When Mn in place of one Mo atom 2.5 Å below the Mo(111) surface is calculated with BEEF-vdW on rescaled rev-vdW-DF2 geometries (remark: the same calculation in rev-vdW-DF2 missed its lab check on pure metals; its moment differs between functionals, so its structure may too), the substitution energy (Mn taken from a free Mn atom, Mo returned to solid Mo) is -2.89 eV and the segregation energy (from the like site 5.2 Å deep, negative if this site is favored) is -0.15 eV.
When gaseous PtH(CH2CHCH2) is calculated with ωB97X-D3(BJ), the dipole moment is 2.90 D.
We ran HSE on the Sb_N defect in wurtzite aluminum nitride in P63mc (charge +1, spin 1/2, about C3v symmetry, nucleus: N with 4 Al at 1.87 to 1.92 Å, 3.29 Å from the atom with the most spin, mean of 3 alike) and found that its isotropic ¹⁴N hyperfine coupling a is 6.26 MHz, its axial ¹⁴N hyperfine coupling b (A∥ = a + 2b) is 1.98 MHz, its quadrupole coupling eQVzz/h of ¹⁴N is 0.44 MHz, its field-gradient asymmetry η is 0.38, its net spin on the atom (in its Voronoi cell) is 0.039 electrons and its net s spin on the atom (in its PAW sphere) is 0.003 electrons.
We ran r²SCAN+rVV10 on a loss peak (mostly the O-H stretch of hydrogen-bonded OH bonded to Si) in the infrared difference spectrum (after less before, reacting groups only, field normal to the surface, 20 cm-1 line width) of the step O-HfCl(OH)2* + H2O → O-Hf(OH)3* + HCl (earlier: HfCl4 binds at O-H and loses Cl as HCl, then H2O replaces the grafted group's Cl with OH, releasing HCl (twice)) on α-cristobalite SiO2(101) with 4.9 single silanols per nm² (1.6 nm² cell) (remark: such values missed their lab check in r2SCAN+rVV10; the product may have lower forms) and found that its harmonic wavenumber is 3411 cm-1.
When the etch step *YF3 + HF(g) → *YF3-F + H (on 1 O), where F is shared with Y (HF splitting its H-F bond) on fluorinated bixbyite Y2O3(111), with 9.3 F per nm² (simulation cell of 1.94 nm²) is calculated with HSE06-D3(BJ)//r²SCAN+rVV10 (remark: not checked against measurements; an adsorbed atom ends beneath the surface; the surface has many forms, and lower ones may exist), the energy of the same dissociation (from the separated reactants to its lowest product found, which may be bonded otherwise than in the equation) is -0.62 eV.
When the aqueous conversion of [Fe(C6H9N3O2)(OH)(H2O)3]²⁺ (octahedral, sextet, ligand bound by 1 carboxyl O and 1 ring N, protonated at amine N and ring N) to [Fe(C6H10N3O2)(OH)2(H2O)3]²⁺ (octahedral, sextet, ligand bound by 1 carboxyl O, protonated at amine N and ring N ×2) (balanced by liquid water; ligand, in any protonation state: L-histidinate) is calculated with ωB97M-V/SMD//B3LYP-D4 with 12 explicit outer waters and a learned potential's vibrations (remark: not checked against measurements; unsure by about 10 kJ/mol), the standard Gibbs energy change at 25 °C is 4.0 kJ/mol.
When CH3CH2I(ads) → C2H5(ads) + I(ads) on Rh(111) at a F precoverage of 9.9 nm⁻² (in-plane cell area 1.01 nm²) is calculated with RPBE//rev-vdW-DF2, the activation barrier from the adsorbed reactant is 0.70 eV, the reverse activation barrier from the separately adsorbed products is 0.47 eV and the energy of the transition state less that on the clean surface, both relative to the gas is -0.05 eV.
We ran PBEsol ΔSCF on r²SCAN+rVV10 geometries on an O atom (bonded to C, and to Pd of the surface) of intact adsorbed HCOOH on clean Pd(111) (surface concentration Γ = 0.95 nm⁻²) and found that its core-level O 1s binding energy (from the Fermi level, calibrated to one measured line) is 531.91 eV.
When intact adsorbed Co(CO)3(NO) on p(2×2)-O/Ir(111) (0.25 ML, fcc hollow) (surface concentration Γ = 0.98 nm⁻²) is calculated with r²SCAN on r²SCAN+rVV10 geometries (remark: partly dissociated, with a bond stretched by over 18%; at best metastable, as a reacted form is lower), the work function with the adsorbate is 5.61 eV.
When a surface O atom (bonded to H and 2 Hf; 0.3 Å below the adsorbate-free surface's top heavy atom) beside the adsorbed product of the step O-Hf(OtBu)3* + H2O → O-Hf(OH)(OtBu)2* + tBuOH (earlier: Hf(OtBu)4 binds at O-H and loses OtBu as tBuOH) on hydroxylated monoclinic HfO2(-111), with 2.3 terminal OH and 2.3 bridging OH per nm² (coverage 0.76 per nm²) is calculated with PBEsol ΔSCF on r²SCAN+rVV10 geometries (remark: its lab check passed, but had no case like this; the product may have lower forms), the core-level O 1s binding energy (from the vacuum level of the adsorbate-free surface, calibrated to one measured line) is 536.32 eV and the core-level O 1s binding-energy shift (relative to the substrate's own line) is 0.97 eV.
When a Ga atom (bonded to 5 O; 2.45 Å from the defect) at interstitial H (charge +1; as a hydroxyl; nearest metals Ga at 2.4 Å, In at 2.6 Å, Ga at 2.7 Å, Ga at 2.7 Å and In at 3.2 Å) in amorphous mixed oxide of indium, gallium and zinc in the atomic proportions 3:2:1 is calculated with r²SCAN (remark: not checked against measurements; a learned potential made the glass; without the cell's charged background, about 0.2 eV higher per unit of positive charge; with the core hole its sign may differ), the initial-state Ga 1s binding-energy shift (relative to its element's mean in the defect-free film) is -0.04 eV and the initial-state Ga 1s binding-energy shift (relative to the same atom without the defect) is 0.40 eV.
We ran r²SCAN on a Zn atom (bonded to 5 O; 3.39 Å from the defect) at an O vacancy holding one H (charge -1; as H on metal; the missing O was bonded to 1 In, 1 Ga and 1 Zn; nearest metals Ga at 1.5 Å, Zn at 1.9 Å, In at 2.0 Å, Zn at 3.4 Å and Zn at 3.7 Å) in amorphous mixed oxide of indium, gallium and zinc in the atomic proportions 2:1:2 (remark: such values missed their lab check; a learned potential made the glass; it may ionize in a larger cell; metals trap two of the electrons, and in HSE06 such forms are almost never as stable as charge +1; the sign means little, as η is near 1) and found that its quadrupole coupling C_Q of ⁶⁷Zn is -15.5 MHz and its field-gradient asymmetry η is 0.97.
When Cl2 adsorption on clean Ia-3 In2O3(111) (coverage 0.56 per nm², reacted: split into Cl (on O) and Cl (on In), 1 Cl-Cl bond opened) is calculated with r²SCAN+rVV10 (remark: not checked against measurements; other products may be lower), the reactive adsorption energy from the gas (negative if exothermic) is -2.07 eV.
When the Cr_Ge defect in argutite (germanium dioxide) (charge -1, spin 3/2, about D2h symmetry, nucleus: Cr with 6 O at 1.94 to 1.97 Å, part of the defect and with the most spin) is calculated with DD-PBE0 on HSE06 geometries (remark: transition-metal guests' couplings missed their lab check; the orbital term is left out, and may be large), the isotropic ⁵³Cr hyperfine coupling a is 30.4 MHz and the axial ⁵³Cr hyperfine coupling b (A∥ = a + 2b) is 0.98 MHz.
We ran r²SCAN on the Pt_Ti defect in PZT 50/50 in R3m (remark: the spin is unsure) and found that its unpaired electrons (charge +1) is 1, its unpaired electrons (charge 0) is 0.0 and its unpaired electrons (charge -2) is 0.0.
We ran DD-PBE0 on r²SCAN geometries on a single extra Mo atom in B- and P-containing silicate glass (BPSG) with 3 B and 2 P per 14 Si (average of the lowest-energy sites of the cells) (remark: not checked against measurements; the glass is a bond-switching model; an electronic state is unsure; this method may prefer other sites) and found that its transition level above valence band (+1/0) is 6.23 eV.
When water attack on cluster-modeled AlP (Al(OH)2(H2O)-PH2) with Al-P bond rupture in aqueous solution (extra explicit H2O: 3, medium: pure water, reaction: hydrolysis) is calculated with PBE0-D3(BJ)/SMD//B3LYP-D4 (remark: this method missed its lab check; the change with temperature is unreliable; the metal has fewer neighbors than in many solids, so may react far more easily than its film; the metal may hold too few waters; ωB97M-V's barriers on metals are below measured ones), the log10 of the Eyring rate per bond in s⁻¹ (80 °C, in pure water) is 4.9 and the log10 of the Eyring rate per bond in s⁻¹ (160 °C, in pure water) is 6.3.
When the Hg_Ti defect in tetragonal strontium titanate in I4/mcm (N↑ − N↓ equivalent to 0 μB at q = 0 and 1 μB at q = -1, higher-lying local minimum at q = 0) is calculated with r²SCAN (remark: one charge is never the lowest (negative U); depends on the cell's size; may include a distortion of the host itself), the mass-weighted displacement ΔQ between the charge states (0/-1) is 2.01 amu^½ Å and the largest displacement of an atom between the charge states (0/-1) is 0.16 Å.
We ran HSE on O-site N near the a-SiO2/a-InGaZnO4 interface (d = 1.3 Å from interface 1 into a-InGaZnO4, first shell 1 Ga / 2 In) (remark: one site in one model; not converged with the cell's size; this method missed its lab check) and found that its effective correlation energy U (charge 0) is 0.89 eV.
We ran HSE on an O vacancy in the interface region of nitrided SiO2 on Si(001) (5.4 Å into the amorphous SiO2 from interface 1, site bonded to 2 Si, E_F at the VBM of Si, vs. O2 molecules) (remark: one site in one model; not checked against measurements) and found that its formation energy (charge 0) is 5.04 eV.
When the gas-phase ligand exchange MoF5 + SiH3N(CH3)2 → Mo(N(CH3)2)F4 + SiH3F is calculated with ωB97M-V//ωB97X-D3(BJ) (ωB97X-V for some structures) (remark: not checked against measurements), the activation enthalpy at 298 K (from separated reactants, doublet path) is -67.1 kJ/mol.
We ran r²SCAN-D4/SMD//B3LYP-D4 on the aqueous cleavage of the Ge-O bond of Ge(GeH3)3-OH (a cluster model of germanium) by HF2⁻ (associative pathway, 3 additional explicit waters, etchant concentration 1 mol/L) (remark: this method missed its lab check; the change with temperature is unreliable) and found that its log10 of the Eyring rate per bond in s⁻¹ (80 °C, 1 mol/L of etchant) is 5.2.
When the etch step (*Ge)SiH3 + HCl(g) → *GeH + SiH3Cl(g) (HCl breaking the last Si-Ge back bond) on H-Ge(111) surface with each top Ge atom singly terminated (simulation cell of 1.25 nm²) is calculated with transition-state theory on r²SCAN+rVV10 (remark: this method missed its lab check on barriers), the log10 of the rate of crossing the barrier in s⁻¹ (from the gas at 1 Torr, per free site, 25 °C) is -17.6, the log10 of the rate of crossing the barrier in s⁻¹ (from the gas at 1 Torr, per free site, 250 °C) is -9.1, the log10 of the rate of crossing the barrier in s⁻¹ (from the gas at 1 Torr, per free site, 600 °C) is -4.5 and the log10 of the rate constant of crossing the barrier in s⁻¹ (from the adsorbed state, 25 °C) is -10.7.
We ran r²SCAN on a Zn atom (bonded to 5 O; 3.17 Å from the defect) at interstitial H (charge -1; as H on metal; nearest metals Ga at 1.6 Å, In at 1.9 Å, Zn at 2.7 Å, Zn at 3.0 Å and Ga at 3.2 Å) in amorphous mixed oxide of indium, gallium and zinc in the atomic proportions 2:1:3 (remark: not checked against measurements; a learned potential made the glass; usually not the lowest form at this charge; without the cell's charged background, about 0.2 eV higher per unit of positive charge; with the core hole its sign may differ) and found that its initial-state Zn 1s binding-energy shift (relative to its element's mean in the defect-free film) is -0.60 eV and its initial-state Zn 1s binding-energy shift (relative to the same atom without the defect) is -0.02 eV.
When a Zn atom (bonded to 4 O; 3.87 Å from the defect) at interstitial H (charge +1; as a hydroxyl; nearest metals In at 2.7 Å, In at 2.8 Å, Zn at 2.9 Å, Zn at 2.9 Å and Ga at 3.1 Å) in amorphous In-Ga-Zn oxide (In:Ga:Zn = 1:1:2) is calculated with LAK on r²SCAN geometries (remark: such values missed their lab check; a learned potential made the glass), the quadrupole coupling C_Q of ⁶⁷Zn is 22.6 MHz.
We ran r²SCAN+rVV10 on the anatase polymorph of TiO2 with 1 Ga and 1 Sb incorporated substitutionally at Ti sites for every 16 formula units (most stable of the arrangements considered, mechanically free, symmetry Pm) (remark: not checked against measurements) and found that its effective coordination number of Sb is 6, its largest displacement of Sb from its ideal site is 0.03 Å, its mean bond length of Ga is 1.974 Å, its shortest bond of Ga is 1.947 Å, its effective coordination number of Ga is 6 and its largest displacement of Ga from its ideal site is 0.03 Å.
When the Sc_Si defect 3.5 Å beneath the Ni-terminated (100) surface of δ-Ni2Si (cell edges b₀ < a₀ < c₀) is calculated with rev-vdW-DF2, the height of Sc above the clean surface's top atoms is -3.60 Å, the displacement of Sc from the lattice site is 0.10 Å, the distance from Sc to the nearest Ni is 2.45 Å, the Bader charge of Sc is 1.33 e and the largest displacement of a host atom is 0.21 Å.
We ran r²SCAN+rVV10 on a gain peak (mostly the umbrella of CH3 bonded to Al; the lower in wavenumber of 2 such) in the infrared difference spectrum (after less before, reacting groups only, field normal to the surface, 20 cm-1 line width) of the step O-SiMe3* + Al2Me6 → O-Al2Me5* + SiMe4 (earlier: SiMe3(NMe2) binds at O-H and loses NMe2 as HNMe2) on surface-hydroxylated α-Al2O3(0001) with bridge-bonded OH at an areal density of 15.3 nm⁻² (in-plane cell area of 1.4 nm²) (remark: not checked against measurements; the product may have lower forms) and found that its infrared intensity gained (per cell, as that of one line of the same height) is 24 km/mol.
We ran RPBE on interstitial B at the coincidence interface of NiAl(110) with N-terminated wurtzite AlN(000-1) (A = 0.93 nm² per solute, coincidence lattice of 8:11 surface meshes, azimuthal rotation 12.4°, AlN strained by 3.7% and -2.7%) (remark: the same calculation in r2SCAN missed its lab check; an idealized interface, with no sites tried inside the AlN; the fracture surfaces are metastable; the conductor would break within itself first) and found that its Rice-Wang change in the work of separation per solute atom (negative if embrittling) (solute on the NiAl fracture surface) is -0.12 eV.
When a surface Ta atom (bonded to 5 N, and to O of the adsorbate; 0.5 Å below the adsorbate-free surface's top heavy atom) beside reacted SOCl2 (split into OS (on Ta) and 2 × Cl (on Ta)) on distorted cubic TaN(100) without adsorbates (surface concentration Γ = 0.65 nm⁻²) is calculated with r²SCAN ΔSCF on r²SCAN+rVV10 geometries (remark: its lab check passed, but had no case like this; the thin slab distorts; the surface is metastable, as it has a lower form; the slab is probably too thin, so it may be 0.4 eV off; other products may be lower), the core-level Ta 4f7/2 binding-energy shift (relative to the substrate's own line) is 0.10 eV, the initial-state part of the Ta 4f7/2 shift (relative to the substrate's own line) is -0.04 eV and the final-state (screening) part of the Ta 4f7/2 shift (relative to the substrate's own line) is 0.14 eV.
We ran r²SCAN on niobium phosphide in I41md (structure type NbAs, tensile axis ∥ [001], other σ_ij = 0) and found that its transverse strain (perpendicular to the load and to [100], at 15% tensile strain) is -3.4 %, its transverse strain (perpendicular to the load and to [100], at 17.5% tensile strain) is -3.9 %, its transverse strain (perpendicular to the load and to [100], at 20% tensile strain) is -4.3 %, its transverse strain (perpendicular to the load and to [100], at 22.5% tensile strain) is -4.7 %, its transverse strain (perpendicular to the load and to [100], at 25% tensile strain) is -5.1 % and its transverse strain (perpendicular to the load and to [100], at 27.5% tensile strain) is -5.5 %.
When the (Al_C + Be_C) complex in diamond (carbon) (charge 0, spin 1/2, about Cs symmetry, nucleus: C with 4 C at 1.53 to 1.54 Å, 2.41 Å from the atom with the most spin, mean of 2 alike) is calculated with r²SCAN on HSE06 geometries (remark: in a test radical the isotropic part was over 25% off the all-electron value), the isotropic ¹³C hyperfine coupling a is 18.5 MHz and the axial ¹³C hyperfine coupling b (A∥ = a + 2b) is 4.92 MHz.